Calculated properties

Q: What does vdW-DF3-opt2 give for tetragonal Ti3ZrGe2 (I4mm, #107)?
A: The average DOS within approximately ±0.2 eV of the Fermi level is 0.952 states/eV per atom.

Task: estimate the DFT-r2SCAN result for LaYCo (Immm) (+0.8% uniaxial strain along [100]).
Answer: average DOS within approximately ±0.2 eV of the Fermi level 0.842 states/eV per atom, total energy per atom referenced to zero strain 0.453 meV/atom and σ (uniaxial, tension positive) 0.570 GPa

Task: estimate the vdW-DF-C09 result for orthorhombic TiTaGe (Fmmm, #69).
Answer: average DOS within approximately ±0.2 eV of the Fermi level 0.628 states/eV per atom

Q: What does rev-vdW-DF2 give for VRuPtAu (Pmmm)?
A: The average DOS within approximately ±0.2 eV of the Fermi level is 1.011 states/eV per atom, the Fermi velocity averaged over the Fermi surface is 2.690 10⁵ m/s, the spin polarization near E_F is 47.57 % and the maximum site-projected spin moment is 0.847 Bohr magnetons.